First-principles data

| formula | space group | system | theory | result |
|---|---|---|---|---|
| cubic TiRh2Zn | Fm-3m | - | HSE06 | density of states within about 0.2 eV of the Fermi level 0.098 states/eV per atom |
| Nb2NiSi2 | Immm | - | HSE06 | density of states within about 0.2 eV of the Fermi level 0.190 states/eV per atom |
| tetragonal Zn2Cu | P4/nmm | -2.4% (001) biaxial strain | MGGAC | density of states within about 0.2 eV of the Fermi level 0.209 states/eV per atom |
| CrB-type YSi | Cmcm | +0.8% uniaxial strain along [100] | LDA | density of states within about 0.2 eV of the Fermi level 0.525 states/eV per atom; mean Fermi velocity 4.337 10⁵ m/s; energy relative to the unstrained cell 0.596 meV/atom; uniaxial stress, positive in tension 1.175 GPa |